Formula	Space group	Theory	Bulk modulus [GPa]	observed
orthorhombic Ti6Sc2AsP3	Amm2	PET-OMAD-S (machine-learned potential)	129	-
monoclinic Rb4TeSSe4	Cm	PET-OMat-S (machine-learned potential)	12	-
monoclinic Y2O3	C2/m	r²SCAN	152	Y2O3 (Ia-3): bulk modulus 145 GPa
orthorhombic Ga5Co2Sr	Immm	PBEsol	74	-
Sr2ScO3Cl	P4/nmm	PBEsol	81	-
orthorhombic AlPt3Fe2	Cmmm	PET-OMat-S (machine-learned potential)	149	-
monoclinic Zn3Ni4Mn2	C2/m	PBEsol	165	-
monoclinic V2OF4	C2/c	PET-OMat-S (machine-learned potential)	64	-
triclinic Cu4P4As3N5	P1	PET-MAD-S 1.6 (machine-learned potential)	100	-
cubic V6TeSe	Pm-3	PBEsol	195	-
rhombohedral YHI2	R3m	rVV10	29	-
rhombohedral Cu2MgSe2	R-3m	MACE-MPA-0 (machine-learned potential)	71	-
triclinic Zn6S2Te3Se	P1	Stillinger-Weber (force field)	86	-
rhombohedral AlLaB2O6	R-3	SevenNet-0+D3(BJ) (machine-learned potential)	146	-
LuY2FeCo8	R3m	SevenNet-0 (machine-learned potential)	103	-
tetragonal Cu7Ag	I4/mmm	EAM (force field)	142	-
tetragonal Sn4PdNiRu2Ta4	I-4	HSE12s	180	-
orthorhombic Zn3LaSi	Fmm2	r²SCAN	85	-
monoclinic Nb2Ti2C3	C2/m	PBEsol	225	-
trigonal Al4In3TiN8	P3m1	PET-OMat-S (machine-learned potential)	143	-
triclinic Hg3CdBeS5	P1	SevenNet-0 (machine-learned potential)	53	-
trigonal BiAlCsH	P3m1	SevenNet-l3i5 (machine-learned potential)	14	-
hexagonal NiSrO3	P63mc	PBEsol	83	-
Sc4Al2As5Se	P1	r²SCAN	77	-
cubic GaAl3Ni4Mn4Nb4	P-43m	PET-OMat-S (machine-learned potential)	184	-
monoclinic Cu7Pt3	C2/m	PBEsol	204	-
tetragonal RhWTi2	P4/mmm	PBEsol	210	-
ZnCd3STe3	R3m	Stillinger-Weber (force field)	50	-
tetragonal InWO4	I41/a	CHGNet 0.3.0 (machine-learned potential)	145	-
tetragonal Ta3As	I-4	PET-MAD-S 1.6 (machine-learned potential)	190	-
tetragonal Cu2MoTi3	P4/mmm	PET-OMat-S (machine-learned potential)	132	-
Hf2Nb3TiC6	C2/m	PET-OMat-S (machine-learned potential)	257	-